1. SiH(NH2)2-SiH3(aq), prior to attack on the bond marked by the dash: B3LYP-D4/C-PCM d(Si–Si) for the bond to the leaving group 2.348 angstrom
2. gaseous Mo(CO)2, name: dicarbonylmolybdenum: CCSD(T)//ωB97X-D3(BJ) (remark: not checked against measurements) anion VDE 1.60 eV
3. the gas-phase reaction Hf(OEt)4 → Hf(OEt)3 + OEt: a collision-limit estimate on ωB97M-V//PBE0-D3(BJ) (remark: not checked against measurements) log10 of an upper bound on the high-pressure rate constant in s⁻¹ at 200 °C -33.7, log10 of an upper bound on the high-pressure rate constant in s⁻¹ at 300 °C -24.2, log10 of an upper bound on the high-pressure rate constant in s⁻¹ at 400 °C -17.6
4. cyclo[CH2CH2CHCHCH] adsorbed on Al-terminated RuAl(100): rev-vdW-DF2 net Bader charge of the adsorbate -0.93 e, work function shift on adsorption at 1 adsorbate per 1.07 nm² -0.18 eV, maximum harmonic vibrational wavenumber of the adsorbate 3081 cm^-1
5. clean (110) facet of W, reaction [C5H4N]* + HfCp2Me2 → Me* + [C5H4N]Hf(C5H5)2Me* (HfCp2Me2 = bis(cyclopentadienyl)dimethylhafnium) at a full inhibitor layer of pyridine (bound by pyridine → C5H4N* + ½ H2; 4.7 per nm²), less one molecule per cell,, 1.48 nm² periodic slab model: rev-vdW-DF2//r2SCAN+rVV10 (remark: not checked against measurements) reaction energy to the adsorbed products, relative to the separated reactants -0.04 eV
6. I-exchanged Si(100)-(2×1):H (one H per dimer atom) with 1.7 H per nm² converted to I, removal of one surface atom as SiI(g), in-plane supercell area: 1.18 nm2: RPBE//r2SCAN+rVV10 (remark: not checked against measurements; an upper bound) ΔE_rem (minimum over sites found, any ligands supplied by the surface) 5.29 eV
7. silicon nitride, nitrogen recoil atom, β-Si3N4 structure, PKA off the threefold axes with 3 Si neighbors, 182-atom supercell, 0 K, recoil direction [0.21 -0.78 0.57 1], 27° from the direction to a bonded neighbor, impact parameter 0.8 Å with the Si atom 1.5 Å ahead, single trajectory, PKA energy 24.8 eV: r2SCAN molecular dynamics PKA displacement magnitude Δr(t = 25.95 fs) 2.20 angstrom, PKA displacement magnitude Δr(t = 39.89 fs) 2.43 angstrom, PKA displacement magnitude Δr(t = 60.31 fs) 2.38 angstrom, PKA displacement magnitude Δr(t = 87.08 fs) 2.68 angstrom, PKA displacement magnitude Δr(t = 130.41 fs) 2.94 angstrom, PKA displacement magnitude Δr(t = 194.42 fs) 2.70 angstrom
8. (0001)-oriented α-Al2O3 with a hydroxylated surface, 15.3 bridge-bonded OH per nm², reaction O-H* + Mo(NtBu)2(NMe2)2 → O-Mo(NtBu)2(NMe2)* + HNMe2 (first ligand exchange), 1.37 nm² simulation cell: r2SCAN+rVV10 q_Bader of the reacting H atom at the TS 0.58 e, q_Bader of the reacting Mo atom at the TS 2.32 e, q_Bader of the reacting N atom at the TS -1.15 e
9. amorphous In-Ga oxide (In:Ga = 1:1), O atom (bonded to 1 In and 2 Ga at 1.81 to 2.16 Å) (the lower in coupling of 2 such), defect-free, quenched sample 4: HSE06 on r2SCAN geometries (remark: such values missed their lab check; a learned potential made the glass) nuclear quadrupole coupling constant C_Q of ¹⁷O 4.08 MHz
10. SrTiO3 (perovskite, 4 f.u. cell, 1 Zn in place of Sr), stress-free, space group Pm: r2SCAN+rVV10 (remark: not checked against measurements) mean bond distance around Zn 2.063 angstrom, shortest bond distance involving zinc 2.007 angstrom, effective coordination number of Zn 4.1, largest zinc shift from the ideal position 0.76 angstrom, mean bond distance around Sr 2.630 angstrom, shortest bond distance involving strontium 2.452 angstrom
11. monoclinic HfO2(-111) hydroxylated to 2.3 OH/nm² at terminal sites and 2.3 OH/nm² at bridging sites, reaction O-H* + SiMe3(NMe2) → O-SiMe3* + HNMe2 (SiMe3(NMe2) = (dimethylamino)trimethylsilane), 1.31 nm² periodic slab model: r2SCAN+rVV10 (remark: the reference surface relaxed to a lower form) Si–O bond length of the newly formed bond in the product 1.66 angstrom
12. breaking of the Si-O bond in a cluster model of SiO2, Si(OSiH3)3-OSiH3, on reaction with HF2⁻ in the aqueous phase, 3 extra explicit H2O, [etchant] = 1 M, associative pathway: PBE0-D3(BJ)/SMD//B3LYP-D4 (remark: this method missed its lab check) Gibbs free energy of activation ΔG‡ at 25 °C for the greatest climb from the reactants or any previously reached minimum 64.8 kJ mol⁻¹, common logarithm of the transition-state theory (TST) rate per bond per second in 1 molar etchant at 25 °C 1.4
13. the gas-phase dissociative ionization e⁻ + SbFBr → SbF⁺ + Br + 2 e⁻: CCSD(T)//ωB97X-D3(BJ) (remark: not checked against measurements) thermodynamic threshold (T = 0 K) 11.30 eV
14. amorphous SiO2 with 4.1 OH per nm², reaction Hhfac → hfac* + H* (by O-H scission, opening one of the surface's Si-O bonds; Hhfac = hexafluoroacetylacetone (enol)), 1.45 nm² cell: r2SCAN+rVV10 (remark: not checked against measurements; one patch of a glass that a learned potential made; the slab has a lower form) reaction energy to the adsorbed products, relative to the separated reactants -0.40 eV
15. HfO2:Ce (Pca2₁, Ce on 6.25% of cation sites), (111) film, -2% epitaxial strain, one Hf30Ce2O64 SQS supercell: r2SCAN+rVV10 (remark: not checked against measurements) cell length a 5.200 angstrom, cell parameter b 5.014 angstrom, cell length c 5.047 angstrom
16. [Cu(C10H12N2O8)]²⁻ dianion in the aqueous phase, octahedral, doublet, ligand bound by 2 amine N and 4 carboxyl O; ligand, in any protonation state: ethylenediaminetetraacetate: ωB97M-V/SMD//B3LYP-D4 with 12 explicit outer waters summed IAO partial charge of the outer waters -0.61 e